Calculated properties

SiH3 adsorbed on Si-terminated tetragonal WSi2(112) precovered with 12.9 O per nm², 1.24 nm² cell; rev-vdW-DF2 (remark: the surface itself rearranges; may include a further rebuilding of the surface); shortest Si(adsorbate)–Si(surface) bond length: 2.40 Å; r_max(Si–H), adsorbate-internal bonds: 1.56 Å
SiH₃SiHSiH₃ on CO-covered, Si-terminated Mo₃Si(110) (CO coverage 3.0 nm⁻²), periodic surface cell of 1.35 square nanometres; rev-vdW-DF2 (remark: an adsorbate has partly split); shortest Si(adsorbate)–Si(surface) bond length: 2.30 Å; shortest interfacial Si–Mo bond, adsorbate Si to surface Mo: 2.53 Å; shortest interfacial H–Mo bond, adsorbate H to surface Mo: 1.83 Å; r_max(Si–H), adsorbate-internal bonds: 1.69 Å; longest Si–Si bond in the adsorbed species: 2.71 Å
SiClI₃ adsorbate on a Mo/Si-terminated (110) slab of tetragonal MoSi₂; rev-vdW-DF2; shortest Si(adsorbate)–Si(surface) bond length: 2.60 Å; shortest interfacial I–Mo bond, adsorbate I to surface Mo: 2.82 Å; adsorbate Cl–Si bond length: 2.13 Å; adsorbate Si–I bond length: 2.73 Å
SiH₃ on NiSi(111) with mixed Ni/Si termination and a dmap precoverage of 1.9 per nm², 1.54 nm² cell, dmap: 1-dimethylamino-2-propoxide; rev-vdW-DF2 (remark: the layer has a lower arrangement that the search missed); shortest Si(adsorbate)–Si(surface) bond length: 2.35 Å; adsorbate Si–H bond length: 1.50 Å